First-principles data

CaSi$_{2}$ (R$\bar{3}$m), Si-on-Ca antisite defect (Si$_\text{Ca}$) by r2SCAN + dilute-defect thermodynamics (remark: not checked against measurements) => Arrhenius formation energy at 300 °C at exact stoichiometry 1.89 eV, E$_{f}$^eff (300 °C, 0.2 at.% excess Ca) 4.85 eV, E$_{f}$^eff (300 °C, 0.2 at.% excess Si) 0.41 eV